Q: What does PBEsol ΔSCF on r²SCAN+rVV10 geometries give for a surface Ta atom (bonded to H and 5 N; 0.6 Å below the adsorbate-free surface's top heavy atom; one of 4 alike) beside reacted SiH4 (split into SiH2 (on N and Ta) and 2 × H (on Ta)) on bare cubic TaN(100), distorted (coverage 0.65 per nm²) (remark: its lab check passed, but had no case like this; the thin slab distorts; the surface is metastable, as it has a lower form; the slab is probably too thin, so it may be 0.4 eV off; its calibration, in a metal, may not carry over; other products may be lower)?
A: The core-level Ta 4f7/2 binding energy (from the Fermi level, calibrated to one measured line) is 23.50 eV.

Q: What does r²SCAN ΔSCF on r²SCAN+rVV10 geometries give for a surface Ta atom (bonded to 5 C; 0.2 Å below the surface's top heavy atom; one of 13 alike) of bare TaC(100) (remark: its lab check passed, but had no case like this; its calibration, in a metal, may not carry over)?
A: The core-level Ta 4f7/2 binding energy (from the Fermi level, calibrated to one measured line) is 23.53 eV.

Q: What does HSE06 ΔSCF on r²SCAN+rVV10 geometries give for a Ta atom (in C10H31N5Ta; bonded to 5 N, and to O of the surface) of reacted Ta(NMe2)5 (turned into C10H31N5Ta (with H from the slab, on Hf and O)) on hydroxylated monoclinic HfO2(-111) surface (2.3 terminal OH/nm², 2.3 bridging OH/nm²) (at a coverage of 0.76/nm²) (remark: its lab check passed, but had no case like this; its calibration, in a metal, may not carry over; other products may be lower; less sure for a transition metal in a compound)?
A: The core-level Ta 4f7/2 binding energy (from the vacuum level of the adsorbate-free surface, calibrated to one measured line) is 29.53 eV.